Crystal & Space group & Case & Functional & Remark & Result & experiment \\
\hline
TiCr2 & I4/mmm & (110) surface & r²SCAN & - & surface energy 2.19 J/m2 & - \\
TaFeGe & F-43m & (331) surface & r²SCAN & - & surface energy 2.27 J/m2 & - \\
B4 MgSe & - & - & DD-RSH-CAM with spin-orbit coupling & - & calculated band gap 4.51 eV & MgSe (zinc blende, F-43m): band gap = 4.05 eV (300 K) \\
monoclinic MoAs2 & C2/m & - & r²SCAN & - & formation energy -0.27 eV/atom & - \\
triclinic Ag7Hg4AlSn3MoTe8Se8 & P1 & - & r2SCAN+rVV10 & - & largest atomic moment 2.46 μB; magnetisation 0.00 T; size of the spin polarisation at Fermi level 0.00 %; lead of parallel spins over the best other order -8 meV per magnetic atom & - \\
orthorhombic BaPbBiSbO6 & Pmn2_1 & - & r²SCAN & - & net magnetic moment 0.00 μB/atom & - \\
NiV2O6 & C2/m & - & r2SCAN+U & - & calculated least direct gap 2.68 eV & - \\
tetragonal MnIrGa2 & I4/mmm & - & r²SCAN & - & net magnetic moment 0.00 μB/atom & - \\
monoclinic TbB3O6 & C2/c & - & r²SCAN & - & formation energy -2.98 eV/atom & - \\
orthorhombic Re4MnIr5 & Pmma & - & r²SCAN & - & density 20.61 g/cm³; energy above competing phases 13 meV/atom; cohesive energy 7.24 eV/atom; states at Fermi level 0.45 per eV per atom & - \\
monoclinic Sc4V6C9 & Cm & compare: mixture & GGA-PBEsol & - & volume in PBEsol 10.35 Å³ per atom; formation energy in PBEsol -0.543 eV per atom & - \\
NaSr3SbO6 & R-3c & ion: Na, by: vacancy, directions: 1 & a learned potential (on structures that it relaxed and DFT didn't) & - & migration barrier for Na by vacancies along the easiest path, by a learned potential 4.31 eV & - \\
monoclinic NaSbO2(OH)2 & C2/m & - & HSE & - & calculated band gap 4.57 eV & - \\
trigonal CdP2O6N2H6 & P-3 & - & r2SCAN+D4 & - & volume 9.2 Å³/atom & - \\
orthorhombic TiGe & Pnma & - & r²SCAN & - & energy of the cheapest swap of two unlike atoms 4.15 eV & - \\
tetragonal In2SeS2 & I4_1md & - & r2SCAN+rVV10 & - & bulk modulus 21 GPa & - \\
monoclinic Cd2Zn2PSe2Br & Pc & - & r2SCAN+rVV10 & - & volume 25.5 Å³/atom & - \\
hexagonal GeNb2MoS6 & P6_322 & - & r²SCAN & - & formation energy -1.03 eV/atom & - \\
triclinic Lu8O11 & P-1 & - & r²SCAN & - & formation energy -3.70 eV/atom & - \\
cubic Tl2AgAlF6 & Fm-3m & - & HSE & - & formation energy -2.48 eV/atom & - \\
PbTiO3 & R-3 & - & r²SCAN & - & net magnetic moment 0.00 μB/atom & - \\
orthorhombic Al2O2(CN2) & Cmc2_1 & - & r2SCAN+rVV10 & - & volume 13.9 Å³/atom & - \\
monoclinic GeAs & C2/m & (100) surface plane & r²SCAN & - & ionization energy 5.39 eV & - \\
orthorhombic ScGe2 & Cmcm & - & r²SCAN & - & shear modulus 60 GPa; Young's modulus 146 GPa & - \\
hexagonal KTi12Ga3C6O6 & P-62m & - & r²SCAN & - & mean surface energy of the equilibrium shape 0.68 J/m²; share of the equilibrium shape on its main form of face 65 %; flatness of the equilibrium shape 3.57; elongation of the equilibrium shape 1; sphericity of the equilibrium shape 0.69; formation energy of a 5 nm particle -1.556 eV per atom & - \\
Ti3WGe4Sb2Te2 & P4mm & - & r²SCAN & - & formation energy -0.33 eV/atom & - \\
orthorhombic CaThC3 & Cmcm & - & r²SCAN & - & calculated band gap 0.00 eV & - \\
triclinic ordered Sb2Se0.75S2.25 & P-1 & - & HSE06+D3 & - & calculated least direct gap 1.63 eV; calculated band gap with spin-orbit coupling 1.53 eV; density 5.28 g/cm³; energy above competing phases 3 meV/atom & - \\
CsCu5AuP2 & P4/mmm & compare: mixture & PBEsol against the same mixture relaxed again & - & energy in PBEsol above the mixture of its competing phases 25 meV per atom & - \\
monoclinic KBaSiTe3 & C2/m & - & r²SCAN & - & shear modulus 8 GPa; Young's modulus 21 GPa & - \\
Mg2HgZnS4 & I-42m & - & r²SCAN & - & formation energy -1.12 eV/atom & - \\
Nd3Cu3Sb4 & I-43d & - & r2SCANh & 4f levels left out & calculated least direct gap 0.69 eV & - \\